DFT results

| compound | symmetry | theory | remark | wavenumber of the lowest-lying optical phonon at the Brillouin zone centre (negative if imaginary) [cm⁻¹] |
|---|---|---|---|---|
| Co2 Ni1 | P-3m1, no. 164 | SevenNet-0 (machine-learned potential) | - | 113.2 |
| MnCuCdAl | P4mm | MACE-MPA-0 (machine-learned potential) | - | 98.25 |
| Cl1 Re3 S4 | P-1, no. 2 | PET-MAD-S 1.6+D3(BJ) (machine-learned potential) | - | 61.13 |
| Cu2 Ni1 Pt1 | Cm, no. 8 | EAM (force field) | - | 100.7 |
| ordered PtSe$_{0.25}$S$_{1.75}$ | P3m1, no. 156 | PBE+D3(BJ) | - | 116.3 |
| Mo1 S5 Te1 W2 | Cm, no. 8 | PET-OMAD-S+D3(BJ) (machine-learned potential) | - | 102.0 |
| Al1 Au1 C2 N4 | C2/m, no. 12 | PET-OMat-S (machine-learned potential) | - | 117.3 |
| ordered Hf$_{0.8}$Zr$_{0.2}$S$_2$ | C2/m, no. 12 | SevenNet-0+D3(BJ) (machine-learned potential) | - | 50.87 |
| B4 Nb2 Sc1 V1 | Amm2, no. 38 | DFT (PBE) | - | 209.8 |
| FeRu | P4/mmm | DFT (PBEsol) | doubtful | 168.5 |
| Ge1 Si3 Sn2 | Imm2, no. 44 | MACE-MPA-0 (machine-learned potential) | - | 67.16 |
| C1 N2 Nb2 Ti1 | I4mm, no. 107 | MACE-MPA-0 (machine-learned potential) | - | 108.7 |
| Pd1 Pt1 Si2 | Pmn2$_1$, no. 31 | PET-OMat-S (machine-learned potential) | - | 45.06 |
| Ge1 Se1 Sn2 Te2 | P3m1, no. 156 | PET-OMAD-S (machine-learned potential) | - | 42.82 |
| Ni1 Pt2 Te3 | C2/m, no. 12 | MACE-MPA-0 (machine-learned potential) | - | 33.98 |
| ordered WSi$_{1.5}$Ge$_{0.5}$ | Amm2, no. 38 | PET-MAD-S 1.6 (machine-learned potential) | - | 153.4 |